Computed values

| formula | space group | case | functional | remark | surface energy [J/m²] |
|---|---|---|---|---|---|
| YPdAuIn | F-43m | (110) surface, 7.2 Å film | DFT (PBEsol) | - | 1.09 |
| CaBiS2Br | C2/m | (100) surface, 13.2 Å film | vdW-DF3-opt2 | doubtful: it includes the strain energy of another functional's geometry | 0.46 |
| BaZnAl<sub>3</sub> (1 0 0) surface | I-4m2, #119 | film thickness 13.4 Å | DFT (PBEsol) | - | 0.92 |
| CrB-type TaB (1 0 0) surface | - | film thickness 8.2 Å | DFT (PBEsol) | - | 4.50 |
| FeIrGa (10-10) surface | P-62m, #189 | film thickness 10.3 Å | optPBE-vdW | doubtful: it includes the strain energy of another functional's geometry | 1.82 |
| VAgAl<sub>2</sub> (1 1 0) surface | P4/mmm, #123 | film thickness 7.8 Å | DFT (PBEsol) | - | 1.63 |
| LaYO<sub>3</sub> (10-11) surface | P6/mmm, #191 | film thickness 8.1 Å | HSE12 | doubtful: it includes the strain energy of another functional's geometry | 0.74 |
| ScZr<sub>2</sub>Zn<sub>3</sub> (1 0 1) surface | P4/mmm, #123 | film thickness 12.4 Å | r²SCAN+D3(BJ)+SOC | doubtful: it includes the strain energy of another functional's geometry | 2.15 |
| Co<sub>2</sub>PtNi<sub>2</sub>Al<sub>5</sub> (1 1 0) surface | P4/mmm, #123 | film thickness 4.0 Å | hybrid DFT (HSE06) | doubtful: it includes the strain energy of another functional's geometry | 2.03 |
| MgPt<sub>2</sub>In (1 0 0) surface | I4/mmm, #139 | film thickness 10.4 Å | DFT-LDA | doubtful: it includes the strain energy of another functional's geometry | 1.48 |
| LaAgF<sub>4</sub> (1 0 1) surface | P4/mmm, #123 | film thickness 13.2 Å | DFT (PBEsol) | - | 0.36 |
| H<sub>2</sub>V<sub>2</sub>O<sub>5</sub> (1 0 0) surface | C2/m, #12 | film thickness 17.9 Å | r²SCAN+D3(BJ) | - | 0.70 |
| Mg<sub>2</sub>Ag<sub>2</sub>In (1 0 0) surface | P4/mbm, #127 | film thickness 7.5 Å | PET-OMat-S (machine-learned potential) | - | 0.74 |
| Ra<sub>2</sub>PdO<sub>3</sub> (0 0 1) surface | Immm, #71 | film thickness 13.5 Å | r²SCAN+SOC | doubtful: it includes the strain energy of another functional's geometry | 0.42 |
| Ru2CoAl3 | P4/nmm | (100) surface, 10.4 Å film | hybrid DFT (HSE06) | doubtful: it includes the strain energy of another functional's geometry | 2.57 |
| InGaAl3Sb5 | R3m | (11-20) surface, 8.8 Å film | DFT-LDA | doubtful: it includes the strain energy of another functional's geometry | 0.62 |
| NaCl-type CeSb (0 0 1) surface | - | film thickness 6.3 Å | MACE-MPA-0 (machine-learned potential) | - | 0.55 |
| Rh<sub>3</sub>Zn<sub>2</sub>Sb (11-20) surface | P-3m1, #164 | film thickness 8.7 Å | DFT (PBEsol) | - | 1.38 |
| LuH<sub>2</sub>O<sub>2</sub>Cl (0 1 0) surface | P2<sub>1</sub>/m, #11 | film thickness 3.5 Å | PET-MAD-S 1.6 (machine-learned potential) | - | 0.36 |
| SrScAgTe<sub>3</sub> (0 0 1) surface | P2<sub>1</sub>/m, #11 | film thickness 9.5 Å | HISS+SOC | doubtful: it includes the strain energy of another functional's geometry | 0.29 |
| CoPtCu2 | I4/mmm | (100) surface, 7.3 Å film | EAM (force field) | - | 2.23 |
| RhPdZnAl (1 1 0) surface | P4mm, #99 | film thickness 8.5 Å | DFT-LDA | doubtful: it includes the strain energy of another functional's geometry | 1.87 |
| KTlO2 | R-3m | (11-20) surface, 6.9 Å film | DFT (r2SCAN) | - | 0.65 |
| Zr3NbAl2C2 | P3m1 | (11-20) surface, 4.8 Å film | DFT (PBEsol) | - | 2.32 |